## NbMo3 (space group Fm-3m, #225)
LDA results
density of states within about 0.2 eV of the Fermi energy: 0.542 states/eV per atom
average Fermi velocity: 6.721 10⁵ m/s

## Ni6AgCu (space group P-1, #2)
PBEsol results
remark: doubtful: it relaxed to a cell whose proportions differ from the given one's by over 8%
net magnetic moment μ: 0.39 Bohr magnetons per atom

## Sc2TaNbO8 (space group Immm)
r2SCAN results
effective mass of electrons: 0.96 m_0

## Nb2W3Mo4(11-20) slab (space group P-3m1, #164), d_slab = 4.5 Å
r2SCAN+SOC results
work function Φ: 4.40 eV

## Nb2Ru3Al(110) slab (space group P4/mmm, #123), d_slab = 6.6 Å
r2SCAN+D3(BJ)+SOC results
surface energy σ: 2.69 J/m^2

## LaAuS2(010) slab (space group C2/m, #12), d_slab = 11.5 Å
r2SCAN results
E_vac − E_VBM: 5.14 eV

## Ga5AlN6 (space group C222, #21), neutral Ga vacancy (V_Ga) (site 2 of 3), calculated in a cell of 24 atoms
HSE06 results
remark: doubtful
total spin magnetic moment of the cell: 1 μ_B

## SrAsH (space group R3m), neutral H interstitial, 36-atom cell, from the pure elements
rMS-RPBEl results
remark: doubtful: it includes the strain energy of another functional's geometry
energy of formation: 1.43 eV

## Sn3Sb2As (space group I4/mmm)
HSE06 results
calculated energy gap: 0.00 eV

## Fe2PtPdNi2 (space group P4/mmm, #123)
PET-OMat-S (machine-learned potential) results
mean atomic volume: 12.8 Å³ per atom

## Sc3InN2 (space group P63/mmc)
PET-OMAD-S (machine-learned potential) results
GH: 82.77 GPa
Young's modulus (Voigt–Reuss–Hill average): 202.1 GPa
C11: 246.7 GPa
C12: 75.43 GPa
C13: 50.58 GPa
C33: 242.0 GPa

## Ca5PdAg4 (space group P4/mmm), (110) surface, 5.1 Å film
PBEsol results
density of states within about 0.2 eV of the Fermi energy: 0.579 states/eV per atom